Computed values

Within DFT-r2SCAN, the (1 1 0) facet of Y4Mg3Si2 (Amm2) is found to have a work function Φ of 3.50 eV.
PtSnI6 (R-3) was studied in r2SCAN+rVV10, where its incompressibility equals 26 GPa.
The (2 2 1) facet of TiNi2Pt (P4/mmm) (treated as non-magnetic) was studied in DFT-r2SCAN, where its work function Φ equals 4.48 eV.
ZnCoVO4 (Imma) was studied in r2SCAN+U, where its average volume per atom equals 10.5 Å³ per atom.
Sc6Sb5Se (C2/m) was studied in r2SCAN+rVV10, where its formation energy equals -1.25 eV per atom.
Within HSE06+D3, SiH (P-3m1) is found to have a calculated min. direct gap of 2.80 eV and a crystallographic density D_x of 1.57 g/cm3.
Within RPBE, the (0 0 1) facet of Cu2Fe3S10 (P1) is found to have a RPBE E_ad(COOH) of -0.12 eV, a RPBE E_ad(HCOO) of -0.30 eV and a ΔE_COOH* − ΔE_HCOO* calculated with RPBE of 0.17 eV.
RbGd2CuO4 (P-3m1) was studied in r2SCAN+U+rVV10, where its average volume per atom equals 16.7 Å³ per atom.
Sc5Bi3 (P6_3/mcm) was studied in r2SCAN+rVV10, where its incompressibility equals 73 GPa.
YBi2ScO8 (C2) was studied in r2SCAN+rVV10, where its formation energy equals -2.21 eV per atom.
Within r2SCAN+rVV10, VO2F (Cmcm) is found to have an average volume per atom of 11.6 Å³ per atom.
Ag at an interstitial site in BeB2O4 (R-3) was studied in the study of a defect (r2SCAN, against HSE06's band edges), where its mid-gap defect formation energy in the most favourable chemical-potential limit equals 5.65 eV and its mid-gap formation enthalpy ΔH_f of the Ag interstitial (Δμ_Ag = 0 relative to the element) equals 5.65 eV.